DFT results

r²SCAN+U predicts that Y₂V₃O₉ in No. 4 has an electron effective mass m* of 8.00 m0.

DFT-r2SCAN predicts that NaBi2SbO6 in R3 has an electron effective mass m* of 1.40 m0.

DFT-r2SCAN predicts that Mg₄Sb₂O in No. 139 has an electron effective mass m* of 0.26 m0.

r²SCAN+rVV10 gives Na₂Sr₃PaSe₆ in No. 12 an electron effective mass m* of 5.20 m0.

r²SCAN+rVV10 gives Tl₃ErBr₆ in No. 5 an electron effective mass m* of 0.71 m0.

DFT-r2SCAN gives Sr₁₁Ru₄O₂₄ in No. 88 an electron effective mass m* of 15.00 m0.

r²SCAN+rVV10 predicts that Sr₄BiI₅ in No. 12 has an electron effective mass m* of 0.44 m0.

r²SCAN+rVV10 predicts that C₁₂H₁₄CdCl₂N₂ in No. 14 has an electron effective mass m* of 3.70 m0.

DFT-r2SCAN gives Na₂CaPbF₈ in No. 47 an electron effective mass m* of 1.20 m0.

DFT-r2SCAN predicts that ScAlCO in No. 166 has an electron effective mass m* of 0.52 m0.

r²SCAN+rVV10 predicts that Cs₃AsSe₄ in No. 62 has an electron effective mass m* of 1.20 m0.

r²SCAN+rVV10 gives C₇H₅N₅O₃ in No. 62 an electron effective mass m* of 1.70 m0.